hybrid DFT (HSE06) run on Au5Pd2Mg (#55), neutral gold-on-palladium antisite, pure-element reservoirs, 32-atom supercell (remark: doubtful: it includes the strain energy of another functional's geometry) finished: formation enthalpy = 0.56 eV
PET-OMat-S (machine-learned potential) run on ordered Sn0.25Ge0.125Si0.625 (#35), neutral tin-on-germanium antisite, pure-element reservoirs, 32-atom supercell finished: formation enthalpy = 0.36 eV
r²SCAN+D3(BJ) run on Sr7Ba2 (#162), neutral hydrogen interstitial, Ba-rich limit, 27-atom supercell (remark: doubtful: the cells may be in different spin or electronic states, so their differences needn't come from the stated change) finished: formation enthalpy = -2.32 eV
BEEF-vdW run on CuCoCaGe2 (#119), neutral germanium-on-cobalt antisite, pure-element reservoirs, 25-atom supercell (remark: doubtful: it includes the strain energy of another functional's geometry) finished: formation enthalpy = 0.71 eV
hybrid DFT (HSE06) run on Ti4SnC2Se (P-6m2), neutral C vacancy, 32-atom cell, from the pure elements (remark: doubtful: it includes the strain energy of another functional's geometry) finished: formation enthalpy = 3.33 eV
rMS-RPBEl run on Al3Co (#136), neutral aluminum-on-cobalt antisite, Al-rich limit, 32-atom supercell (remark: doubtful: it includes the strain energy of another functional's geometry) finished: formation enthalpy = 1.99 eV
DFT (r2SCAN) run on AgScLa2 (#99), neutral scandium-on-silver antisite, pure-element reservoirs, 32-atom supercell finished: formation enthalpy = 0.96 eV
MS-B86bl run on ordered Hf0.5Zr0.5Al2 (#216), neutral vacancy on the hafnium sublattice, pure-element reservoirs, 24-atom supercell finished: formation enthalpy = 2.77 eV
DFT-PBEsol run on Nb3CN2 (#36), neutral vacancy on the niobium sublattice (next to 1 C and 5 N), pure-element reservoirs, 24-atom supercell finished: formation enthalpy = 3.29 eV
DFT (r2SCAN) run on W2NbVO10 (#99), neutral interstitial tungsten, pure-element reservoirs, 28-atom supercell finished: formation enthalpy = 3.29 eV
hybrid DFT (HSE06) run on Sr4Sb3 (I-43d), neutral Sb-on-Sr antisite, 28-atom cell, Sr-rich (remark: doubtful: it includes the strain energy of another functional's geometry) finished: formation enthalpy = 4.28 eV
DFT (LDA) run on YInSe2 (R3m), neutral Y vacancy, 28-atom cell, from the pure elements (remark: doubtful: it includes the strain energy of another functional's geometry) finished: formation enthalpy = 4.71 eV
r²SCAN-L run on MgPb4Se5 (C2/m), neutral Mg-on-Pb antisite (site 1 of 2), 30-atom cell, from the pure elements (remark: doubtful: it includes the strain energy of another functional's geometry) finished: formation enthalpy = -1.17 eV
DFT (LDA) run on GaNi2AgF8 (#65), neutral vacancy on the fluorine sublattice (2-fold site), pure-element reservoirs, 24-atom supercell (remark: doubtful: it includes the strain energy of another functional's geometry) finished: formation enthalpy = 4.22 eV
hybrid DFT (HSE06) run on Al4CoFe2 (#139), neutral vacancy on the cobalt sublattice, pure-element reservoirs, 28-atom supercell (remark: doubtful: it includes the strain energy of another functional's geometry) finished: formation enthalpy = 1.19 eV
PET-OMAD-S (machine-learned potential) run on TaPd9Ga2 (P4/mmm), neutral Ga-on-Ta antisite, 48-atom cell, from the pure elements finished: formation enthalpy = 0.49 eV
hybrid DFT (HSE06) run on Zn4PdSc (#216), neutral vacancy on the zinc sublattice, pure-element reservoirs, 24-atom supercell (remark: doubtful: it includes the strain energy of another functional's geometry) finished: formation enthalpy = -0.24 eV
r²SCAN+D3(BJ) run on Hf3Se4Te2 (#156), neutral vacancy on the selenium sublattice (site 1 of 4), pure-element reservoirs, 36-atom supercell finished: formation enthalpy = 4.53 eV
PET-OMat-S (machine-learned potential) run on AlCu6Ag5 (#8), neutral vacancy on the silver sublattice (next to 5 Ag, 2 Al and 5 Cu), pure-element reservoirs, 36-atom supercell finished: formation enthalpy = 0.82 eV
DFT-PBEsol run on LaPdMnGe2 (I-4m2), neutral Pd-on-Ge antisite, 25-atom cell, from the pure elements finished: formation enthalpy = 0.90 eV
hybrid DFT (HSE06) run on MgScZn3 (P21/m), neutral Mg-on-Zn antisite (3-fold site), 40-atom cell, from the pure elements (remark: doubtful: it includes the strain energy of another functional's geometry) finished: formation enthalpy = 0.94 eV
hybrid DFT (HSE06) run on YPt3P (Pm), neutral Pt vacancy (12-fold site), 30-atom cell, from the pure elements (remark: doubtful: it includes the strain energy of another functional's geometry) finished: formation enthalpy = 2.12 eV
DFT-PBEsol run on CdPb2S3 (#71), neutral vacancy on the sulfur sublattice (site 2 of 2), pure-element reservoirs, 30-atom supercell finished: formation enthalpy = 2.15 eV
revTPSS run on SnIrCa (#157), neutral vacancy on the iridium sublattice (next to 6 Ca and 3 Sn), pure-element reservoirs, 27-atom supercell (remark: doubtful: it includes the strain energy of another functional's geometry) finished: formation enthalpy = 0.19 eV
DFT (LDA) run on Al4In2N5As (#156), neutral interstitial aluminum, pure-element reservoirs, 48-atom supercell (remark: doubtful: it includes the strain energy of another functional's geometry) finished: formation enthalpy = 2.73 eV
hybrid DFT (HSE06) run on CaSrNI (#160), neutral strontium-on-calcium antisite, pure-element reservoirs, 28-atom supercell (remark: doubtful: it includes the strain energy of another functional's geometry) finished: formation enthalpy = 0.16 eV
OFR2 run on Al2Pt3La (#63), neutral lanthanum-on-aluminum antisite, pure-element reservoirs, 24-atom supercell (remark: doubtful: it includes the strain energy of another functional's geometry) finished: formation enthalpy = 1.41 eV
rev-vdW-DF2 run on Ni6FeGe (#123), neutral vacancy on the germanium sublattice, pure-element reservoirs, 32-atom supercell (remark: doubtful: it includes the strain energy of another functional's geometry) finished: formation enthalpy = 2.49 eV
DFT-PBEsol run on Sn4Au3Ba2As (#115), neutral vacancy on the barium sublattice, pure-element reservoirs, 30-atom supercell (remark: doubtful) finished: formation enthalpy = 3.59 eV
r²SCAN+SOC run on Al3Au2RhZrHf2 (#38), neutral hafnium-on-gold antisite, pure-element reservoirs, 36-atom supercell (remark: doubtful: it includes the strain energy of another functional's geometry) finished: formation enthalpy = 3.74 eV
DFT (LDA) run on Ti2LaNaO6 (#146), neutral titanium-on-sodium antisite, pure-element reservoirs, 40-atom supercell (remark: doubtful: it includes the strain energy of another functional's geometry) finished: formation enthalpy = 0.23 eV
rev-vdW-DF2 run on ordered Hf0.75Zr0.25Se0.75Te1.25 (#156), neutral interstitial hafnium, pure-element reservoirs, 48-atom supercell (remark: doubtful: it includes the strain energy of another functional's geometry) finished: formation enthalpy = 0.34 eV